Simulation summary

We ran PBEsol on r2SCAN+rVV10 geometries on Ga in place of Zn at the 180° domain wall on (11-20) in wurtzite ZnO (the armchair inversion boundary, charge +1, one defect per 116 Å² of wall, wall moving held flat) (remark: not checked against measurements) and found that its ΔE‡ for motion of the undefected domain wall, same area of wall is 0.956 eV. When the initially bare (0001) surface of α-Al2O3 after O → 2 Cl exchange at 2.9 O sites per nm² (1.37 nm² cell) is calculated with r2SCAN+rVV10 (remark: from a provisional projection), the ⟨ICOHP⟩ of Cl–Al bonds, added Cl bound to 1 Al is -7.64 eV and the ICOBI_avg (Cl–Al) for added Cl with 1 Cl–Al bonds is 0.91. We ran GGA-PBEsol on the exchange of a solute Hf atom with a neighboring Cu vacancy in Cu [Fm-3m] (2.53 Å jump with fractional vector 0, 0.5, 0.5) (remark: not checked against measurements; may depend on the cell's size) and found that its forward hop barrier is 0.24 eV. We ran HSE06 on a vacant Si site near the SiO2/4H-SiC interface, SiO2 on both polar faces (6.4 Å into the 4H-SiC from interface 2, the C face, (000-1), of 4H-SiC against SiO2, at a site bonded to 4 C) (remark: one site in one model; a metastable level; the defect moves or rebonds away from this site; a broken-symmetry spin state; this method missed its lab check) and found that its vertical transition level for charge +1 to 0 above the VBM of 4H-SiC is 2.63 eV, its relaxation energy after the vertical transition from charge +1 to 0 is 0.53 eV, its vertical transition level for charge 0 to +1 above the VBM of 4H-SiC is 1.60 eV, its relaxation energy after the vertical transition from charge 0 to +1 is 0.51 eV and its offset ΔQ of the potential energy minima in the configuration coordinate diagram, +1/0 is 2.1 amu^½ Å. We ran PBEsol on r2SCAN geometries on Zn_Cd at the (0001) I2 stacking fault in CdS [P6_3mc] (charge 0) (remark: not checked against measurements) and found that its segregation energy at the site closest to the fault plane (negative = bound) is -0.003 eV and its ΔE_seg (most favorable site near the fault, negative = segregation favored) is -0.006 eV. When tetragonal (P42/nmc) ZrO2 with Gd on 6.25% of the cation sites, Ce on 3.12% of the cation sites and compensating vacancies on 1.56% of the O sites (stress-free, one quasi-random Zr29Gd2CeO63 cell) is calculated with GGA-PBEsol (remark: not checked against measurements), the mean high-frequency relative permittivity is 5.59. We ran HSE06//r2SCAN+rVV10 on the removal of one surface atom as H2O(g) on initially bare HfO2(-111) (monoclinic phase) + 10.7 HCl/nm² adsorbed (1.31 nm² cell) (remark: not checked against measurements; a rebuilt layer, which a real surface needn't reach; an upper bound) and found that its lowest removal energy found among the sites, with any ligands supplied by the surface is 0.70 eV. When CH3NH* dissociation into CH3* and NH* on Mo(110) is calculated with r2SCAN+rVV10//rev-vdW-DF2 (remark: not checked against measurements), the Δ_rE for separately adsorbed species is -1.51 eV. We ran r2SCAN+rVV10 on the reaction Si(OH)(OtBu)3 → Si(OH)(OtBu)2* + OtBu* (Si(OH)(OtBu)3 = tris(tert-butoxy)(hydroxy)silane) on pristine W(110) (1.13 nm² cell) (remark: this method missed its lab check on barriers; crowded by its periodic images; the adsorbed molecule has a nearly broken bond) and found that its E_a from the adsorbed state is 0.19 eV. When substitutional Mn on the La site in hexagonal La2O3 [P-3m1] (net spin 2 μB at charge +2 and 3 μB at charge +1) is calculated with DD-r2SCAN + one-dimensional multiphonon theory with HSE06 coupling (remark: one charge is never the lowest (negative U); the host also self-traps holes; from an extrapolated curve; such values missed their lab check badly, and real capture can be far faster), the direct nonradiative multiphonon hole capture cross section at T = 300 K, initial charge state +1 is 2.6e-17 cm². We ran r²SCAN on the complex formed by the H interstitial and C on a lattice site in c-Si (charge +1, C3v symmetry, local vibrational mode: the 3rd highest of 4, 2-fold degenerate) and found that its fraction of the mode's kinetic energy localized on the defect's C atom is 0.65, its fraction of the mode's kinetic energy localized on the defect's H atom is 0.09, its fraction of the mode's kinetic energy on a Si atom 1.99 Å from the defect's C atom (largest fraction among 3 such atoms) is 0.08, its mode KE fraction on one Si at 1.99 Å from defect C (2nd highest of 3 values) is 0.08 and its squared amplitude of the normalised mass-weighted eigenvector on a Si atom 1.99 Å from the defect C, 3rd largest of 3 such values is 0.08. When the reaction N2H4* → NH2NH* + H* on Rh(111) precovered with 6.0 Cl per nm² (1.01 nm² cell) is calculated with harmonic transition-state theory on RPBE//rev-vdW-DF2 (remark: any barrier to entering the layer is left out), the log10 of the reactive uptake coefficient at 300 °C, excluding site blocking by the layer is -7.9. When the reaction TaBr5* + AlI2* → TaBr4* + AlBrI2* on Al-terminated Al3Ta(110) is calculated with r2SCAN+rVV10//rev-vdW-DF2 (remark: this method puts whole depositions too far uphill), the Δ_rE for separately adsorbed species is -1.40 eV. When an O atom (bonded to 3 In and 1 Zn; 3.70 Å from the defect) at interstitial H (charge -1; as H on metal; nearest metals Ga at 1.6 Å, In at 2.5 Å, In at 2.7 Å, Ga at 3.2 Å and Ga at 3.3 Å) in amorphous In-Ga-Zn oxide (In:Ga:Zn = 3:2:1) is calculated with r²SCAN (remark: such values missed their lab check; a learned potential made the glass; usually not the lowest form at this charge; includes a lasting rearrangement of the glass), the C_Q (e²qQ/h) of ¹⁷O is 1.75 MHz and the quadrupolar asymmetry parameter η_Q is 0.64. We ran r2SCAN+rVV10 on one NH3 molecule in hydrogenated amorphous silicon nitride (SiN:H) with 20% H (modelled as Si44N62H26) (at one cell's bottleneck, in a ring of 7 Si and 7 N atoms, centred 1.45 Å from the nearest atom of the undisturbed glass, closest contact H to H 1.67 Å) (remark: not checked against measurements; the glass is a bond-switching model; bonds of the glass change; for the intact gas, which may also react with the glass; a lower path may be missing) and found that its activation energy of permeability (peak of the lowest-barrier path across the glass, gas-phase reference) is 2.59 eV and its zero-point energy (ZPE) correction to the energy barrier for permeation is 0.15 eV. When RuO4 adsorbed on a full inhibitor layer of acetylacetone (enol) (bound by Hacac → C5H7O2* + ½ H2; 2.5 per nm²) on pristine Ru(0001) (1.57 nm² cell) is calculated with r2SCAN+rVV10, the nearest-neighbor distance from the molecule's O to inhibitor H is 2.15 angstrom, the minimum O(molecule)–Ru(surface) distance is 1.96 angstrom, the precursor Ru height relative to the top of the undisturbed layer (highest heavy atom) is -1.8 angstrom and the Bader net charge of the adsorbate is -1.06 e.